DFT results

With PET-MAD-S 1.6 (machine-learned potential), we obtain for ZrTi2MoN4 (space group R3m) a bulk elastic modulus of 245 GPa.
With BEEF-vdW, we obtain for FeCo2Ga intermetallic (space group Fm-3m) (at 1.5 gigapascals) a net magnetization of 1.25 μ_B/atom. Experiment gives FeCo2Ga (Fm-3m) at ambient pressure a saturation moment per atom of 1.3 μB (low temperature compared to Tc, SQUID magnetometry).
With BEEF-vdW, we obtain for Mn4FeNi3 intermetallic (space group Pmmm) a density of states N(E) averaged over approximately E_F ± 0.2 eV of 0.802 states/eV per atom, a spin polarization P close to the Fermi level of 7.66 % and a highest spin magnetic moment among all atomic sites of 3.469 Bohr magnetons.
Calculations on MgIrNiIn intermetallic (space group F-43m) with r2SCAN yield a calculated electronic band gap of 0.00 eV.
With MGGAC, we obtain for tungsten palladium nickel germanide (WPd2NiGe2) (space group P-4m2) (at 6 gigapascals) a density of states N(E) averaged over approximately E_F ± 0.2 eV of 0.947 states/eV per atom.
Calculations on Ti7Sn (space group I4/mmm) with r2SCAN (remark: doubtful) yield an isotropic aggregate V_S of 2.744 km s⁻¹ and a θ_D from the mean sound velocity of 350.9 K.
With optB86b-vdW, we obtain for iron selenide (FeSe4) (space group C2/m) (remark: doubtful: it includes the strain energy of another functional's geometry) an E_f of -0.15 eV/atom.
Calculations on indium gallium selenide (InGaSe2) (space group Imma) with HSE06 (remark: doubtful: it includes the strain energy of another functional's geometry) yield an E_f of -0.42 eV/atom.
Calculations on Sn7Se5Te2 (space group R-3m) (+2.25% shear, axes [0001] and [1-100]) with r2SCAN yield a strain energy of 2.102 meV/atom and a shear stress of 1.037 GPa.
Calculations on barium copper hafnium sulfide (Ba2Cu2HfS5) (space group C2/m) with PBEsol yield an E_f of -1.51 eV/atom.
With MS-B86bl, we obtain for VRu3 (space group Pm-3m) (on the lattice of VCo3) a density of states N(E) averaged over approximately E_F ± 0.2 eV of 0.787 states/eV per atom and a ⟨v_F⟩ of 6.196 10⁵ m/s.
Calculations on AgSi2Sb2As (space group Cc) with r²SCAN+rVV10 yield a density of states N(E) averaged over approximately E_F ± 0.4 eV of 0.196 states/eV per atom.
With PBEsol, we obtain for barium hafnium sulfide (BaHfS4) (space group C2/c) an E_f of -1.43 eV/atom.
With optB88-vdW, we obtain for GeSb2S4 (space group I-4m2) (remark: without LO-TO splitting) an ω_max(Γ) of 210 cm⁻¹.
With r²SCAN-L, we obtain for molybdenum iridium nitride (Mo3IrN) (space group Pm-3m) (keeping the Cr3IrN lattice) a density of states N(E) averaged over approximately E_F ± 0.2 eV of 0.694 states/eV per atom.
With r2SCAN, we obtain for Hf3Ru4Zn intermetallic (space group R-3m) (+2% (0001) biaxial strain) an atomic volume of 16.3 Å³ per atom.